{"compound": "ordered CdS0.5Se0.25Te0.25", "space_group": "P3m1, no. 156", "method": "Stillinger-Weber (force field)", "compression modulus [GPa]": 53}
{"compound": "InC4O2F2", "space_group": "P-1", "method": "SOGGA", "calculated Eg (direct) [eV]": 1.357}
{"compound": "ordered PtSi0.25Ge0.75", "space_group": "Pm, no. 6", "system": "-2% (100) biaxial strain", "method": "DFT-r2SCAN", "average volume per atom [A^3/atom]": 15.8}
{"compound": "CoPtSi2", "space_group": "P21", "method": "DFT-r2SCAN", "DOS within ~0.2 eV of EF [states/eV per atom]": 0.368}
{"compound": "B6NAs5", "space_group": "Pmm2, no. 25", "method": "PET-OMat-S (machine-learned potential)", "formation energy from the elements [eV per atom]": 0.05}
{"compound": "uranium iridium germanide UIr2Ge2", "space_group": "I4/mmm, no. 139", "method": "DFT-r2SCAN", "remark": "not the ground state", "magnetic moment per atom [μB/atom]": 0.50}
{"compound": "ordered Zn0.6Hg0.4Se", "space_group": "R3m, no. 160", "method": "SevenNet-l3i5 (machine-learned potential)", "average volume per atom [A^3/atom]": 26.4}
{"compound": "MoPO5", "space_group": "C2/c, no. 15", "system": "at a pressure of 4 GPa", "method": "DFT-PBEsol", "remark": "doubtful: two programs disagree under PBEsol", "largest on-site spin moment [Bohr magnetons]": 0.819}